Computed values

Compound, System, Functional, Closest S-Co approach [Å], Closest S-Si approach [Å], Bader charge on the sulfur solute [e], Expansion normal to the boundary relative to the clean boundary [Å]
S substituting for Co at the Σ3 (112)[1-10] symmetric tilt grain boundary in fluorite CoSi2, 0.96 solute atoms per nm², DFT (r2SCAN), 2.22, 2.40, -1.32, 0.07